Q: What does r2SCAN with HSE06 band edges give for a lithium dopant on a calcium site in pectolite (NaCa2Si3O9H) (site 2i at 0.36 0.42 0.15, in the growth that favours it most) (remark: further charges may be stable)?
A: The formation energy at the VBM for charge state 0 is 1.55 eV and the formation energy at the VBM for charge state -1 is 3.69 eV.